Simulation summary

According to r²SCAN+rVV10, ZnO (wurtzite), Mg content 66.7% of cation sites (0 GPa, Mg₃₂Zn₁₆O₄₈ quasirandom supercell, single configuration) (remark: this method missed its lab check) has a high-frequency relative permittivity ε_∞ perpendicular to c of 3.18 and an ion-clamped dielectric constant parallel to c of 3.25. At the RPA@PBEsol on r²SCAN+rVV10 geometries level, a bilayer of MoSSe (Se-Mo-S from the bottom) on WSe2 midway between AbA BcB and AbA CaC stacking (sites lettered from the bottom, anions in capitals, strained to a common lattice) (remark: not checked against measurements; sensitive to the layer spacing, which this method didn't relax) shows an energy relative to AbA BcB stacking of 15.15 meV per unit cell. At the CCSD(T)//ωB97X-D3(BJ) level, the gas-phase dissociative electron attachment e⁻ + Mg(NMe2)(OH) → Mg(OH) + NMe2⁻ (remark: not checked against measurements) shows a minimum energy thermochemically required for the reaction at 0 K of 2.43 eV. According to PBE0-D3(BJ)/SMD//B3LYP-D4 with 12 explicit outer waters, the aqueous equilibrium [Ti(OH)4(H2O)2] + H4SiO4 ⇌ [Ti(H3SiO4)(OH)3(H2O)2] + H2O (ligand, in any protonation state: silicate) (remark: not checked against measurements, and ωB97M-V/SMD's mean absolute error on binding constants is 1.8 log units) has a common logarithm of the reaction equilibrium constant at 25 °C of 2.6. According to a mean-field microkinetic model on RPBE//rev-vdW-DF2 (worse than guessing on published processes), thermal ALD of NiAl on Al/Ni-terminated NiAl(110) from Ni(EtCp)2, then Al(CH3)3, then H2 (doses: 10 Pa for 2 s then 100 Pa for 10 s then 100 Pa for 10 s, with 5 s purges) (remark: this model missed its lab check; growth from the precursor alone may be false; the model has no sink for the precursor's carbon, so any that stays limits growth; the cycles deposit an excess of the co-reactant's metal, with solid C favoured; the co-reactant alone keeps depositing its own metal) has a net areal density of Al atoms added per cycle at 400 °C of 1.1 atoms/nm² and a net areal density of Ni atoms added per cycle at 400 °C of 0.00 atoms/nm². According to PBEsol (partly with r²SCAN force constants) + T-matrix and Boltzmann transport, Co at the Al position in B3 AlP (q = -1, S = 3/2, without phonon–carrier scattering, n_def = 1×10²⁰ cm⁻³) (remark: the same calculation in r2SCAN missed its lab check on dopants that give free carriers; leaves out scattering by the defect's spin or reorientation) has an average defect scattering rate of 1 THz phonons from mass contrast alone of 0.065 ns⁻¹, an average defect scattering rate of 1.5 THz phonons from mass contrast alone of 0.42 ns⁻¹, an average defect scattering rate of 2 THz phonons from mass contrast alone of 2.0 ns⁻¹, an average defect scattering rate of 3 THz phonons from mass contrast alone of 41 ns⁻¹, an average defect scattering rate of 4 THz phonons from mass contrast alone of 37 ns⁻¹ and an average defect scattering rate of 6 THz phonons from mass contrast alone of 21 ns⁻¹. According to transition-state theory on ωB97M(2)//PBE0-D3(BJ), the gas-phase reaction MoHCl4 → MoCl3 + HCl (remark: not checked against measurements; the products need a change of spin) has a log10 of the high-pressure-limit unimolecular rate constant k∞ in s⁻¹ at 200 °C of 2.9, a log10 of the high-pressure-limit unimolecular rate constant k∞ in s⁻¹ at 300 °C of 4.9 and a log10 of the high-pressure-limit unimolecular rate constant k∞ in s⁻¹ at 400 °C of 6.3. At the r²SCAN+rVV10 level, the reaction O-H* + Hf(MeCp)2Me(OMe) → O-Hf(MeCp)2(OMe)* + CH4 (Hf(MeCp)2Me(OMe) = methoxo(methyl)bis(methylcyclopentadienyl)hafnium) at a full inhibitor layer of butanethiol (bound by BuSH + OH* → C4H9S* + H2O; 3.3 per nm²) on a-HfO₂ (6.7 OH/nm²) (1.19 nm² supercell) (remark: not checked against measurements; a surface atom is drawn up, over an unknown barrier; an unconfirmed saddle; one patch of a glass that a learned potential made) shows an E_TS relative to the separated reactants of 1.68 eV, a transition-state energy relative to the adsorbed state of 2.73 eV and a change in transition-state energy due to the inhibitor (inhibited − uninhibited, most favorable site on each) of 2.31 eV.